Computed values

Q: What does DFT (r2SCAN) give for an O atom (bonded to 2 In, 1 Ga and 1 Zn; 3.96 Å from the defect) at interstitial H (charge -1; as a hydroxyl; nearest metals Zn at 2.5 Å, In at 2.6 Å, In at 2.7 Å, In at 2.7 Å and In at 2.7 Å) in a-InGaZnO4 (cooling rate 3 K/ps) (remark: such values missed their lab check; a learned potential made the glass; metals trap two of the electrons, and in HSE06 such forms are almost never as stable as charge +1; includes a lasting rearrangement of the glass)?
A: The C_Q(¹⁷O) is 2.20 MHz and the quadrupole asymmetry parameter η is 0.15.

Q: What does LAK on r2SCAN geometries give for an O atom (bonded to 4 Zn at 1.93 to 2.03 Å) in amorphous Ga-Zn-O with Ga:Zn = 1:5 (non-defective cell, melt-quench realization 7) (remark: such values missed their lab check; a learned potential made the glass)?
A: The C_Q(¹⁷O) is -1.81 MHz.

Q: What does DFT (r2SCAN) give for an O atom (bonded to 1 In and 3 Zn; 2.09 Å from the defect) at interstitial H (charge -1; as a hydroxyl; nearest metals In at 2.5 Å, Zn at 2.5 Å, Zn at 2.6 Å, Zn at 2.6 Å and Zn at 2.7 Å) in amorphous In-Zn oxide (In:Zn = 1:3) (remark: such values missed their lab check; a learned potential made the glass; it may ionize in a larger cell; metals trap two of the electrons, and in HSE06 such forms are almost never as stable as charge +1; includes a lasting rearrangement of the glass)?
A: The C_Q(¹⁷O) is 2.44 MHz and the quadrupole asymmetry parameter η is 0.36.

Q: What does DFT (r2SCAN) give for an O atom (bonded to 1 In and 2 Ga; 2.82 Å from the defect) at an O vacancy holding two H (charge +2; as one H on metal and a hydroxyl; the missing O was bonded to 2 Ga; nearest metals Ga at 1.8 Å, Ga at 2.0 Å, Ga at 2.7 Å, In at 3.3 Å and In at 3.5 Å) in amorphous In-Ga-O with In:Ga = 1:2 (remark: such values missed their lab check; a learned potential made the glass)?
A: The C_Q(¹⁷O) is 4.56 MHz and the quadrupole asymmetry parameter η is 0.62.

Q: What does LAK on r2SCAN geometries give for an O atom (bonded to 1 In, 1 Ga and 1 Zn; 3.83 Å from the defect) at an O vacancy holding two H (charge +2; as one H on metal and a hydroxyl; the missing O was bonded to 2 In and 1 Ga; nearest metals Ga at 1.7 Å, In at 2.3 Å, In at 2.9 Å, In at 3.3 Å and Zn at 3.4 Å) in amorphous 3:1:1 indium-gallium-zinc oxide (remark: such values missed their lab check; a learned potential made the glass; includes a lasting rearrangement of the glass)?
A: The C_Q(¹⁷O) is 4.87 MHz.

Q: What does LAK on r2SCAN geometries give for an O atom (bonded to 1 Ga and 3 Zn at 1.87 to 2.05 Å) in amorphous Ga-Zn-O with Ga:Zn = 1:2 (non-defective cell, melt-quench realization 5) (remark: such values missed their lab check; a learned potential made the glass)?
A: The C_Q(¹⁷O) is -2.92 MHz.

Task: estimate the HSE06 on r2SCAN geometries result for an O atom (bonded to 3 In and 1 Zn; 3.76 Å from the defect) at interstitial H (charge -1; as a hydroxyl; nearest metals In at 2.4 Å, Zn at 2.4 Å, In at 2.5 Å, Ga at 2.6 Å and In at 3.1 Å) in amorphous 3:2:1 indium-gallium-zinc oxide (remark: such values missed their lab check; a learned potential made the glass; metals trap two of the electrons, and in HSE06 such forms are almost never as stable as charge +1).
Answer: C_Q(¹⁷O) -3.64 MHz

Q: What does LAK on r2SCAN geometries give for an O atom (bonded to 4 Zn; 2.60 Å from the defect) at an O vacancy holding two H (charge 0; as two H on metals; the missing O was bonded to 2 In and 2 Zn; nearest metals Zn at 2.1 Å, In at 2.3 Å, In at 2.5 Å, In at 3.0 Å and Zn at 3.3 Å) in amorphous In-Zn-O with In:Zn = 2:1 (remark: such values missed their lab check; a learned potential made the glass; includes a lasting rearrangement of the glass)?
A: The C_Q(¹⁷O) is 2.22 MHz.

Task: estimate the LAK on r2SCAN geometries result for an O atom (bonded to 3 In and 1 Zn; 3.78 Å from the defect) at interstitial H (charge +1; as a hydroxyl; nearest metals Zn at 2.3 Å, Zn at 2.4 Å, In at 2.5 Å, In at 2.7 Å and Zn at 2.9 Å) in amorphous In-Zn-O with In:Zn = 1:5 (remark: such values missed their lab check; a learned potential made the glass).
Answer: C_Q(¹⁷O) 2.32 MHz

Task: estimate the r2SCAN with semicore states result for an O atom (bonded to 3 Ga at 1.86 to 1.94 Å) in amorphous In-Ga-Zn oxide (In:Ga:Zn = 2:3:1) (defect-free, quenched sample 4) (remark: such values missed their lab check; a learned potential made the glass).
Answer: C_Q(¹⁷O) 6.30 MHz

Task: estimate the DFT (r2SCAN) result for an O atom (bonded to 2 Ga and 1 Zn; 3.02 Å from the defect) at an O vacancy (charge 0; the missing O was bonded to 2 Ga and 1 Zn; nearest metals Zn at 1.3 Å, Ga at 1.6 Å, Ga at 2.8 Å, Ga at 3.2 Å and Ga at 3.5 Å) in amorphous Ga-Zn-O with Ga:Zn = 2:1 (remark: such values missed their lab check; a learned potential made the glass; includes a lasting rearrangement of the glass).
Answer: C_Q(¹⁷O) 3.99 MHz and quadrupole asymmetry parameter η 0.42

Task: estimate the r2SCAN with semicore states result for an O atom (bonded to 3 In and 1 Zn at 1.99 to 2.20 Å) in amorphous 5:1:6 indium-gallium-zinc oxide (non-defective cell, melt-quench realization 6) (remark: such values missed their lab check; a learned potential made the glass).
Answer: C_Q(¹⁷O) 3.20 MHz